Formula; Case; Method; Remark; Spin-up minus spin-down s-electron count in the atomic PAW sphere [electrons]; p-projected spin density integrated over the atomic PAW sphere [electrons]; net spin of d character in the atom's projector augmented-wave sphere [electrons]
amorphous InGaZnO4 of low density (5.24 g/cm³); "Zn atom (neighbours O at 1.91, 1.98 and 2.06 Å; nearest metal Ga at 2.83 Å; 2.35 Å from the defect) at an O vacancy holding one H (charge 0; as H on metal; the missing O was bonded to 2 In and 2 Zn; nearest metals In at 2.1 Å, Zn at 2.4 Å, In at 2.4 Å, Zn at 2.6 Å and Ga at 4.1 Å)"; LAK on r2SCAN geometries; "a learned potential made the glass; this form is never the stable one in HSE06"; 0.015; 0.024; 0.015